Calculated properties

## tetragonal UNiP2 (space group P4/nmm, no. 129), biaxially strained by +1.5% in the (001) plane
PBEsol+SOC results
net magnetization: 0.19 μB/atom